First-principles data

We ran DFT-HSE06 on Sn2PbFe3 in P6/mmm (remark: not the ground state) and found that its total magnetic moment per atom is 1.40 Bohr magnetons per atom.
When Ti2Se in P6_3/mmc is calculated with DFT-PBEsol, the lowest optical phonon frequency at Γ (imaginary shown as negative) is 97.43 cm^-1.
When SnV6Sb in Pm-3 is calculated with DFT-r2SCAN, the formation enthalpy is -0.20 eV atom⁻¹.
We ran DFT-r2SCAN on LaRuRh2B in P4/mmm (on the lattice of ScRuRh2B) and found that its basal-plane ρe-ph at 300 K is 14.42 μΩ-cm, its c-axis electron-phonon resistivity at 300 K is 11.67 μΩ-cm, its electron-phonon coupling constant λ is 0.352 and its average distance an electron travels between collisions at 300 K is 11.78 nm.
When Au9PtNi2 in C2/m is calculated with DFT-PBEsol, the mean interatomic distance between platinum and its 12 nearest neighbouring atoms is 2.776 angstrom and the mean interatomic distance between nickel and its 12 nearest neighbouring atoms is 2.762 angstrom.
We ran DFT-HSE06 on InLaOSe2 in Aem2 and found that its calculated band-gap energy is 1.97 eV.
We ran DFT-PBEsol on TiAgNa2F7 in Cm and found that its bulk modulus B0 is 36 GPa.
We ran DFT-PBEsol on ordered Cs0.5Rb0.5AuO2 in Amm2 and found that its relative permittivity εr (electronic contribution, averaged over directions) is 3.497 and its orientationally averaged refractive index in the long-wavelength limit is 1.870.
When ordered TaSnS3.5Se0.5 in P3m1 (+0.75% uniaxial deformation along [11-20]) is calculated with HSE06+D3(BJ), the cell volume per atom is 20.2 Å3/atom.
When InTi3B4 in Pmmm (keeping the Sc3InB4 lattice) is calculated with DFT-r2SCAN, the average nearest-neighbor distance ⟨dNN⟩ is 2.150 angstrom and the average Ti-site bond length (first coordination sphere) is 2.499 angstrom.
When AuIn2 in Fm-3m (+0.75% uniaxial strain along [110]) is calculated with optB88-vdW (remark: without LO-TO splitting), the highest phonon wavenumber at q = 0 (without LO–TO splitting) is 117 cm^-1.
We ran DFT (LDA) on La2PSe in P4/mmm and found that its N(E) within ~0.2 eV of EF is 0.330 states/eV per atom, its mean Fermi velocity ⟨vF⟩ is 7.743 10⁵ m/s, its Hill-averaged shear modulus GH is 47.44 GPa, its Young's modulus E in the Hill approximation is 120.1 GPa, its elastic modulus C11 is 144.0 GPa and its elastic modulus C12 is 86.73 GPa.
When MoMgN2 in P6_3/mmc (at 3 GPa) is calculated with DFT-PBEsol, the Hill-averaged shear modulus GH is 205.3 GPa, the Young's modulus E in the Hill approximation is 493.6 GPa, the elastic modulus C11 is 586.9 GPa, the elastic modulus C12 is 176.0 GPa and the elastic modulus C13 is 103.9 GPa.
We ran HSE03 on NiCo2Fe3 in P2/m (remark: doubtful: the cell isn't fully relaxed) and found that its calculated band-gap energy is 0.00 eV.
When GaAl2Lu2N5 in R-3m is calculated with optB88-vdW, the conduction-band effective mass is 0.38 m₀.
When HfSc3Sb2C2 in P3m1 is calculated with DFT-r2SCAN (remark: doubtful), the basal-plane ρe-ph at 300 K is 47.72 μΩ-cm, the c-axis electron-phonon resistivity at 300 K is 199.0 μΩ-cm, the electron-phonon coupling constant λ is 0.926 and the average distance an electron travels between collisions at 300 K is 2.858 nm.
We ran rVV10 on Zn2Pb3Se5 in R3m (biaxial ε∥ = +1%, (0001) plane) and found that its E_strain is 1.219 meV per atom and its average in-plane stress (σxx + σyy)/2 (tensile > 0) is 0.681 GPa.
When RbNaZn2Sb2 in P-3m1 is calculated with PET-OMat-S (machine-learned potential), the elastic modulus C44 is 10.32 GPa, the ν_VRH is 0.203, the polycrystalline longitudinal elastic wave velocity vl is 3.314 km s⁻¹, the polycrystalline transverse sound velocity is 2.024 km s⁻¹ and the θD from elastic constants is 212.7 K.
We ran DFT-HSE06 on calcium tungstate in I4_1/a and found that its calculated band-gap energy is 5.71 eV.
We ran SOGGA on InCu in P63/mmc (at 20 GPa) (remark: without LO-TO splitting) and found that its highest phonon wavenumber at q = 0 (without LO–TO splitting) is 338 cm^-1.
We ran DFT-r2SCAN on PdCaF6 in Fm-3m (biaxial ε∥ = +1%, (111) plane) and found that its lowest optical phonon frequency at Γ (imaginary shown as negative) is -49.37 cm^-1, its relative permittivity εr (electronic contribution, averaged over directions) is 2.247, its orientationally averaged refractive index in the long-wavelength limit is 1.499 and its optical anisotropy Δn (ne − no) is -0.005.
When K2BrClF2 in I4mm is calculated with DFT-r2SCAN, the cell volume per atom is 22.9 Å3/atom.
When GaIrSr2 in R3m is calculated with DFT-PBEsol (remark: doubtful), the mean Fermi velocity ⟨vF⟩ is 3.628 10⁵ m/s.
When AlLu3C2F4 in Cm is calculated with optB88-vdW (remark: doubtful), the hole effective mass (harmonic mean over directions) is 0.999 m₀.